Simulation summary

At the r2SCAN level, RuSi (Pm-3m) (in compression along [100], other stresses relaxed) shows a distance between the Ru-Ru neighbours that the load stretches most (at 0% compressive strain) of 2.913 Å, a distance between the Ru-Ru neighbours that the load stretches most (at 0.8% compressive strain) of 2.918 Å, a distance between the Ru-Ru neighbours that the load stretches most (at 2% compressive strain) of 2.926 Å, a distance between the Ru-Ru neighbours that the load stretches most (at 4% compressive strain) of 2.939 Å, a distance between the Ru-Ru neighbours that the load stretches most (at 6% compressive strain) of 2.953 Å and a distance between the Ru-Ru neighbours that the load stretches most (at 8% compressive strain) of 2.968 Å.
At the r2SCAN level, Ru (Fm-3m) (uniaxial strain ε_zz, z ⊥ (110), ε_xx = ε_yy = ε_xy = 0) (remark: run without spin, though a magnetic state lies lower at the highest stress) shows a distance between the Ru-Ru neighbours that the load stretches most (at 0% tensile strain) of 2.676 Å, a distance between the Ru-Ru neighbours that the load stretches most (at 1.2% tensile strain) of 2.708 Å and a distance between the Ru-Ru neighbours that the load stretches most (at 3% tensile strain) of 2.757 Å.